Formula; Space group; Theory; Transverse elastic wave velocity in the polycrystal [km s⁻¹]; Elastic Debye temperature θD [K]
Cd1 Se2 Te2 Zn3; No. 8; GGA-PBEsol; 1.959; 219.1
scandium bismuth selenide (ScBiSe3); No. 11; r²SCAN; 1.621; 176.6
In4AlAs2Sb3; Cm; MACE-MPA-0+D3(BJ) (machine-learned potential); 1.877; 200.0
Ta4Ni5Ir3; C2/m; MACE-MPA-0 (machine-learned potential); 2.593; 357.9
gallium scandium aluminum nitride (GaScAl3N5); No. 1; PET-MAD-S 1.6 (machine-learned potential); 5.058; 745.7
yttrium scandium indium nitride (YSc2In2N5); No. 8; GGA-PBEsol; 4.201; 600.2
strontium calcium oxide (SrCaO4); No. 5; GGA-PBEsol; 3.188; 444.3
lanthanum manganese cobalt germanide (La2Mn3CoGe4); No. 21; PET-OMat-S (machine-learned potential); 2.530; 318.9
strontium calcium hafnium oxide (SrCaHf2O6); No. 44; GGA-PBEsol; 3.106; 438.6
Cu3ScAl2O6; C2/m; PET-OMAD-S (machine-learned potential); 3.834; 578.3
intermetallic Zr2AuZn; No. 47; HSE; 2.173; 271.7
ScBS3; C2/m; GGA-PBEsol; 3.880; 510.3
C2 Ge1 Mg3 N6; No. 12; GGA-PBEsol; 2.824; 418.2
Hg1 Se4 Te1 Zn4; No. 44; GGA-PBEsol; 1.981; 227.0
CoIr5; P4/mmm; GGA-PBEsol; 3.260; 452.3
H1 La1 S1 Te1; No. 6; r²SCAN; 1.633; 182.4
Br5 Ca1 Cl1 Li2 Mg1; No. 1; PET-MAD-S 1.6+D3(BJ) (machine-learned potential); 2.089; 238.0
MgZnSi2P4; Cm; GGA-PBEsol; 3.676; 451.6
intermetallic Fe3Mo3Pt2; No. 155; GGA-PBEsol; 2.437; 342.4
ZnHgSSe; Cc; GGA-PBEsol; 1.833; 213.7
Mg4 S3 Se2 Sn1; No. 44; r²SCAN; 3.261; 394.9
Mo6AlGe; Pm-3; PET-OMat-S (machine-learned potential); 3.565; 476.8
intermetallic SrLaPd6Au4; No. 71; MACE-MPA-0 (machine-learned potential); 1.933; 237.0
Zr2AgIn; Pmmm; HISS; 2.422; 292.6
Al1 Ge1 O8 Sc3; No. 8; GGA-PBEsol; 3.683; 548.2
Ca2 Ge1 O8 Si1 Sr2; No. 5; GGA-PBEsol; 3.013; 414.7
Li2Ga2S3Se; C2; GGA-PBEsol; 2.480; 301.4
GaAlS2Se; Cm; SG4; 2.453; 287.2
Al4 Ge3 Li4 Si1; No. 215; PET-OMAD-S (machine-learned potential); 3.883; 491.5
ZrVBi; I4/mmm; GGA-PBEsol; 1.797; 218.0
intermetallic Pt6MgAl; No. 225; optB86b-vdW; 2.334; 315.3
intermetallic Co4Ni6CuAg; No. 139; MACE-MPA-0 (machine-learned potential); 3.196; 468.7